Within r²SCAN+rVV10 with HSE06 band edges, the In(101)/diamond-type C(111) interface is found to have a Schottky barrier Φ_n of 3.78 eV.
Si with an amorphous La₀.₈Si₀.₂O₁.₆ overlayer was studied in r²SCAN with hybrid band edges (remark: a learned potential made the glass; this method failed its lab check), where its electron injection barrier equals 2.371 eV and its hole injection barrier equals 2.349 eV.
Within r²SCAN with HSE06 band edges, Zr₂Si in contact with diamond(001) (remark: this method failed its lab check) is found to have a Schottky barrier Φ_n of 3.97 eV and a Schottky barrier Φ_p of 1.33 eV.
Within r²SCAN+rVV10 with HSE06 band edges, hexagonal AuSn(101̄1) on monoclinic CuNbO₃(110) (remark: this method failed a lab check: a barrier's change between two metals on one substrate) is found to have a Schottky barrier Φ_n of 0.29 eV and a Schottky barrier Φ_p of 1.96 eV.
Sr in contact with Ge(111) was studied in r²SCAN with HSE06 band edges, where its Schottky barrier Φ_n equals 0.65 eV and its Schottky barrier Φ_p equals 0.00 eV.
amorphous Nb0.6Si0.4O1.4N0.6 on GaN was studied in r²SCAN with hybrid band edges (remark: a learned potential made the glass; this method failed a lab check: barrier for electrons), where its electron injection barrier equals 0.40 eV.
RhPb on 6H-SiC(000-1) was studied in r²SCAN with HSE06 band edges (remark: this method failed its lab check), where its Schottky barrier Φ_n equals 0.91 eV and its Schottky barrier Φ_p equals 2.00 eV.
Within r²SCAN+rVV10 with HSE06 band edges, the Pd(111)/MgWO₄(010) interface is found to have a Schottky barrier Φ_n of 1.35 eV.
Within r²SCAN with HSE06 band edges, PdGa in contact with H-terminated diamond(001) (remark: this method failed its lab check) is found to have a Schottky barrier Φ_n of 4.89 eV and a Schottky barrier Φ_p of 0.41 eV.
cubic Mo₃Ga(100) on triclinic CaGe₂O₅(100) was studied in r²SCAN+rVV10 with HSE06 band edges (remark: this method failed a lab check: a barrier's change between two metals on one substrate), where its Schottky barrier Φ_n equals 1.20 eV and its Schottky barrier Φ_p equals 3.47 eV.
Within r²SCAN with HSE06 band edges, In in contact with AlN(0001̄) (remark: this method failed its lab check) is found to have a Schottky barrier Φ_n of 3.46 eV and a Schottky barrier Φ_p of 2.15 eV.
ErAu₂ in contact with 4H-SiC(0001) was studied in r²SCAN with HSE06 band edges (remark: this method failed its lab check; 4f levels left out), where its Schottky barrier Φ_n equals 1.36 eV and its Schottky barrier Φ_p equals 1.77 eV.
Within r²SCAN with HSE06 band edges, ZrNi2Si2 on GaN(0001) (remark: this method failed its lab check) is found to have a Schottky barrier Φ_n of 0.57 eV and a Schottky barrier Φ_p of 2.59 eV.
Within r²SCAN+rVV10 with HSE06 band edges, orthorhombic IrSi(010) on SiC(111)B [F4̄3m] (remark: this method failed a lab check: a barrier's change between two metals on one substrate) is found to have a Schottky barrier Φ_n of 0.62 eV and a Schottky barrier Φ_p of 1.60 eV.
Within r²SCAN with HSE06 band edges, HfC on diamond(111) (remark: this method failed its lab check) is found to have a Schottky barrier Φ_n of 4.24 eV and a Schottky barrier Φ_p of 1.06 eV.
hexagonal Re(101̄1) on orthorhombic TiP₂S₆(100) was studied in r²SCAN+rVV10 with HSE06 band edges (remark: this method failed a lab check: a barrier's change between two metals on one substrate), where its Schottky barrier Φ_n equals 0.60 eV and its Schottky barrier Φ_p equals 1.72 eV.
tetragonal TaAs(001) on orthorhombic As₂O₅(100) was studied in r²SCAN+rVV10 with HSE06 band edges (remark: this method failed a lab check: a barrier's change between two metals on one substrate), where its Schottky barrier Φ_n equals 0.09 eV and its Schottky barrier Φ_p equals 3.69 eV.
Within r²SCAN+rVV10 with HSE06 band edges, fcc Pt(100) on Ruddlesden-Popper Ca₃Ti₂O₇(100) (remark: this method failed a lab check: a barrier's change between two metals on one substrate) is found to have a Schottky barrier Φ_n of 0.83 eV and a Schottky barrier Φ_p of 3.20 eV.
the Co(0001)/NaTaO₃(120) interface was studied in r²SCAN+rVV10 with HSE06 band edges, where its Schottky barrier Φ_n equals 0.40 eV.
Within hybrid DFT (HSE06), Pd substituting for Ti at the TiSi(111)/Si(001) interface (impurity sheet density 1.12×10¹⁴ cm⁻²) (remark: another sort of site lies lower; an idealized interface; the same calculation in r2SCAN failed its lab check) is found to have an electron Schottky barrier height of 0.56 eV and a SBH for holes of 0.59 eV.
1L-HfS₂ contacted by Ir(100) was studied in r²SCAN+rVV10 with HSE06 band edges (remark: the sheet didn't stay whole; this method failed a lab check: a barrier's change between two contacts, against spectra), where its Schottky barrier Φ_n equals 0.69 eV and its Schottky barrier Φ_p equals 1.363 eV.
monolayer PdS2 on TaSe2 was studied in r²SCAN+rVV10 with HSE06 band edges (remark: this method failed a lab check: a barrier's change between two contacts, against spectra), where its Schottky barrier Φ_n equals 1.43 eV and its Schottky barrier Φ_p equals 0.807 eV.
V2AlC on GaP(110) was studied in r²SCAN with HSE06 band edges (remark: this method failed its lab check), where its Schottky barrier Φ_n equals 0.99 eV and its Schottky barrier Φ_p equals 1.24 eV.
cubic YPt₃(110) on cubic Sc₂O₃(110) was studied in r²SCAN+rVV10 with HSE06 band edges (remark: this method failed a lab check: a barrier's change between two metals on one substrate), where its Schottky barrier Φ_n equals 2.36 eV and its Schottky barrier Φ_p equals 3.33 eV.